First-principles data

According to OFR2, a lead-on-aluminum substitution in monoclinic AlBiS2 (space group C2/m) (1 out of 8) (remark: doubtful: it includes the strain energy of another functional's geometry) has a substitution energy of 3.3 eV.